Computed values

DFT-HSE06 gives substitutional nitrogen (N_O) with additional hydrogen near the a-SiO2/a-InGaZnO4 heterointerface (1.3 Å from interface 1 on the amorphous SiO2 side) (remark: one site in one model; the passivant doesn't stay bonded at the defect; not checked against measurements) a H binding energy relative to interstitial H 4.1 Å into a-SiO2, positive if bound, E_F at the VBM of a-InGaZnO4 of -0.10 eV.
r2SCAN molecular dynamics predicts that the recoil ejection of Ga(OH) from the surface of GaAs(110) with every top-layer Ga capped by one OH group and every top-layer As capped by one H (individual trajectory after a 6.641 eV surface-normal kick toward the vacuum on Ga(OH) as a whole, linked to the slab by 3 Ga–As bonds, its Ga located 1.94 Å below the uppermost atom, 1.35 nm² cell at 0 K) (remark: may be off, as the trajectory didn't conserve energy well) has a normal translational energy of Ga(OH) at t = 167.8 fs of 0.30 eV and a normal translational energy of Ga(OH) at t = 232.3 fs of 0.26 eV.
DFT-HSE06 gives a C atom (bonded to 1 C at 1.55 Å and 3 Si at 1.93 to 1.96 Å; bonded to the added C; 1.1 Å into the 4H-SiC from the interface) at interstitial C (charge 0; 0.9 Å into the 4H-SiC from the interface) in a stack of SiO2/4H-SiC(1-100) (remark: one small model of the interface; includes a wider rearrangement of the stack; atoms move off their sites) a ground-state intrinsic atomic orbital charge q_IAO of C of -0.75 e.
rev-vdW-DF2 predicts that the band of the C-C stretch of CH bonded to two C and Hf (mixed with the bend of CH bonded to two C and Hf; the higher in wavenumber of 2 such; 4 modes per cell) at the reacting site after the step O-H* + HfCp2Cl2 → O-Hf(C5H5)2Cl* + HCl on hydroxylated monoclinic HfO2(-111), with 2.3 terminal OH and 2.3 bridging OH per nm² (1.3 nm² cell) (remark: such values missed their lab check in r2SCAN+rVV10; the product may have lower forms) has an ω_harm (intensity-weighted mean) of 1363 cm-1.
PBEsol on HSE06 geometries gives the Pt_i defect in 4H-silicon carbide (4H polytype, charge +1, spin 1/2, about C1 symmetry, nucleus: C with 4 Si at 1.85 to 1.91 Å, 2.68 Å from the atom with the most spin) an isotropic ¹³C hyperfine coupling constant of 11.5 MHz, a dipolar ¹³C hyperfine coupling constant T (A∥ = a_iso + 2T) of 2.18 MHz and a net unpaired spin inside the atomic Voronoi polyhedron of 0.019 electrons.
DFT-HSE06 predicts that a Ge vacancy near the interface of SiO2 on Ge(001) (3.4 Å into the Ge from interface 1, at a site bonded to 4 Ge) (remark: one site in one model; one charge is only metastable; a nearby site is lower; a lower state of another sort isn't counted; not converged with the cell's size; this method missed its lab check) has a (0/-1) charge transition level above the VBM of amorphous SiO2 of 3.33 eV and a conduction band minimum of amorphous SiO2 minus the (0/-1) charge transition level of 4.15 eV.
harmonic transition-state theory on rev-vdW-DF2 gives the reaction Ru(acac)2(CO)2* → Ru(acac)2(CO)* + CO* on Al/Ru-terminated RuAl(110) (acac: acetylacetonate) (remark: this method missed its lab check on barriers) a log10 of the forward rate constant in s⁻¹ at 200 °C of 8.2, a log10 of the forward rate constant in s⁻¹ at 300 °C of 9.2, a log10 of the forward rate constant in s⁻¹ at 400 °C of 9.9, a log₁₀(k_−1/s⁻¹), reverse step, per site with θ = 1 for each reacting adsorbate, T = 300 °C of -3.9 and a log10 of the reactive sticking coefficient at 300 °C of 0.0.
rev-vdW-DF2 predicts that solid Zn(C8H14NO)2 (C8H14NO has SMILES CCCN=C(C)C=C(C)[O-]) (crystal of discrete molecules, C2, 2 f.u. per primitive cell) (remark: this method missed its lab check on differences between like compounds; melting and decomposition are ignored; this method overstates metal-organics' vapor pressures, on average over tenfold; this functional's sublimation energies depend on the pseudopotentials) has a decimal logarithm of the saturated vapour pressure in Pa at 25 °C of -5.9, a decimal logarithm of the saturated vapour pressure in Pa at 125 °C of 0.3, a decimal logarithm of the saturated vapour pressure in Pa at 175 °C of 2.3, a decimal logarithm of the saturated vapour pressure in Pa at 225 °C of 4.0 and a temperature at which the vapour pressure of the solid reaches 1 Torr of 442 K.
harmonic transition-state theory on rev-vdW-DF2 predicts that NH3* → NH2* + H* on EtCp-precovered Rh(111) (1.9 EtCp/nm²) (in-plane cell area 1.57 nm²) (remark: this method missed its lab check on clean surfaces' barriers) has a log10 of the forward rate constant in s⁻¹ at 200 °C of 3.6, a log10 of the forward rate constant in s⁻¹ at 300 °C of 5.2, a log10 of the forward rate constant in s⁻¹ at 400 °C of 6.4, a log₁₀(k_−1/s⁻¹), reverse step, per site with θ = 1 for each reacting adsorbate, T = 300 °C of 4.6 and a log10 of the reactive sticking coefficient at 300 °C, neglecting site blocking by the layer of -5.1.
rev-vdW-DF2 predicts that an ordered monolayer of the silanetriol C11H27NO3Si (O-H* + R-Si(OH)3 → O-Si(OH)2R* + H2O, R = 11-aminoundecyl) on hydroxylated α-Al2O3(0001), with 15.3 bridging OH per nm² (5.11 molecules per nm², 1 per cell) (remark: this kind of calculation missed its lab check; such tilts were far too large; the silanes aren't cross-linked) has a polar angle of the tail axis measured from the substrate normal of 2 deg.
HSE06-D3(BJ)//r2SCAN+rVV10 gives the reaction MgCl2* + N2H4(g) → MgCl2(N2H4)* at a top Mg atom (originally bonded to 5 O) on bare MgO(100) surface (surface area of 1.41 nm² per cell) (remark: not checked against measurements; a state may be metastable) a ligand-uptake reaction energy of -1.02 eV.
RPBE//rev-vdW-DF2 gives the reaction SiHCl3* → SiHCl2* + Cl* on Si-terminated NiSi2(111) precovered with 5.2 CH2CHCH2 per nm² (in-plane cell area 1.15 nm²) (remark: the surface itself rearranges; the layer has a lower arrangement that the search missed; the search may have missed a lower arrangement of the layer; the barrier may be too low, as DFT didn't follow the whole path; the reactant is unbound in this method, so this means little) an activation energy from the adsorbed reactant of 2.98 eV.
r2SCAN with a full core hole predicts that an O atom (neighbours In at 2.15 Å (which has 5 O), In at 2.16 Å (5 O), In at 2.27 Å (4 O), In at 2.33 Å (6 O); 2.94 Å from the defect) at an O vacancy (charge 0; the missing O was bonded to 3 In; nearest metals In at 1.9 Å, In at 2.0 Å, In at 2.3 Å, In at 2.5 Å and In at 3.4 Å) in In2O3 (amorphous) (smeared by 1 eV, energy axis anchored to the peak position measured for ZnO) (remark: such values missed their lab check; a learned potential made the glass; it may ionize in a larger cell; includes a lasting rearrangement of the glass) has an oxygen K-edge photoabsorption onset (defined by σ reaching 0.25 Mb) of 531.35 eV, a centroid energy of the O K-edge absorption spectrum between 528 and 548 eV of 537.96 eV, an E_peak (O K-edge XAS, peak 1 of 3) of 533.2 eV, an O K-edge absorption peak energy (2nd of 3 peaks) of 535.9 eV and a photon energy at the 3rd of 3 O K-edge absorption maxima of 538.5 eV.
HISS predicts that the N_O defect in hexagonal germanium oxide (spin magnetic moments of 2 and 1 μB in charge states +1 and 0, respectively) (remark: the same atoms are lower as another defect; such values missed their lab check) has a structural relaxation energy of the q = +1 state from the atomic positions of the q = 0 state of 1.57 eV, a Huang–Rhys factor on the q = +1 potential energy surface, starting from the q = 0 structure of 54, a ħω_eff, charge state q = +1, along the +1/0 configuration coordinate of 25 meV, a structural relaxation energy of the q = 0 state from the atomic positions of the q = +1 state of 1.82 eV, a Huang–Rhys factor on the q = 0 potential energy surface, starting from the q = +1 structure of 57 and a ħω_eff, charge state q = 0, along the +1/0 configuration coordinate of 28 meV.
PBE0-D3(BJ) on r2SCAN+rVV10 geometries gives the reaction Zn-O + H2 → Zn-H + H-O of one molecule with one Zn-O bond in amorphous phase of InGaZnO4 (at a single typical bond 2.06 Å long, where the attacked zinc has 5 Zn–O bonds and the leaving oxygen has 2 O–Zn and 2 O–In bonds, the reacting one at 84°, 115° and 138° to the others) (remark: not checked against measurements; a learned potential made the glass; the search is unsure in glasses with a metal) an energy of the pre-reaction complex relative to the gas-phase molecule and the bare glass of 0.50 eV.
HSE06 ΔSCF on r2SCAN geometries predicts that a Ga atom (with a share of the trapped electrons; neighbours O at 1.87, 1.91 and 1.94 Å; nearest metal Zn at 2.46 Å; 1.51 Å from the defect) at an O vacancy with one H 2.1 Å away (charge -1; as H on metal; the missing O was bonded to 1 Ga and 3 Zn; the metals nearest to the vacant site are Ga at 1.5 Å, Zn at 1.7 Å, Zn at 1.8 Å, Zn at 2.0 Å and Zn at 3.3 Å) in amorphous In-Ga-Zn-O (In:Ga:Zn = 1:1:2) (remark: not checked against measurements; a learned potential made the glass; it may ionize in a larger cell; metals trap two of the electrons, and in HSE06 such forms are almost never as stable as charge +1; without the cell's charged background, about 0.2 eV higher per unit of positive charge) has a Ga 2p binding energy relative to the average for gallium in the defect-free film of -0.71 eV.